At the PBEsol+DMFT level, Ti<sub>3</sub>CoS<sub>6</sub> in R-3 shows a long-time d-shell moment in the paramagnet (maximum over sites) of 0.942 μ_B and an instantaneous d-shell moment (maximum over sites) of 1.602 μ_B. According to PBEsol+DMFT, neutral v<sub>N</sub> (next to 4 V and 2 Zr) in HfZr<sub>3</sub>VN<sub>5</sub> in I4mm (50-site supercell) (remark: not the ground state) has a long-time d-shell moment in the paramagnet (maximum over sites) of 2.344 μ_B and an instantaneous d-shell moment (maximum over sites) of 2.646 μ_B. According to PBEsol+DMFT, a (11-20) slab of CoCu<sub>2</sub>Al<sub>3</sub> in P3m1 (film thickness 6.8 Å) has a long-time d-shell moment in the paramagnet (maximum over sites) of 0.791 μ_B, an instantaneous d-shell moment (maximum over sites) of 1.496 μ_B and a mass enhancement factor of 1.824. At the PBEsol+DMFT level, Au<sub>Mn</sub> in Ni2In-type MnCoGe (1/12 substitution) shows a long-time d-shell moment in the paramagnet (maximum over sites) of 3.281 μ_B and an instantaneous d-shell moment (maximum over sites) of 3.483 μ_B. According to PBEsol+DMFT, a (110) slab of Fe<sub>4</sub>PtNi in Pmmm (film thickness 4.2 Å) has a long-time d-shell moment in the paramagnet (maximum over sites) of 2.633 μ_B and an instantaneous d-shell moment (maximum over sites) of 2.832 μ_B. At the PBEsol+DMFT level, Rh3Ag4 in I4/mmm shows a long-time d-shell moment in the paramagnet (maximum over sites) of 0.314 μ_B, an instantaneous d-shell moment (maximum over sites) of 1.292 μ_B and a mass enhancement factor of 1.339. According to PBEsol+DMFT, the (0001) surface of Fe3As in P63/mmc (4.2 Å film) has a long-time d-shell moment in the paramagnet (maximum over sites) of 2.253 μ_B and an instantaneous d-shell moment (maximum over sites) of 2.599 μ_B. According to PBEsol+DMFT, Al<sub>Fe</sub> (site 1 of 3) in Ti<sub>4</sub>Fe<sub>3</sub>Pd in P4/mmm (1/12 substitution) has a long-time d-shell moment in the paramagnet (maximum over sites) of 0.540 μ_B and an instantaneous d-shell moment (maximum over sites) of 1.847 μ_B.